DFT results

1. cation-anion co-doped m-Hf0.5Zr0.5O2 (P21/c), Sc on 6.25% of cation sites, H on 3.12% of anion sites, zero stress, one Hf15Zr15Sc2O62H2 special quasirandom structure (SQS): r²SCAN (remark: not checked against measurements) relative energy (polar Pca2_1 phase = 0) -60.0 meV per formula unit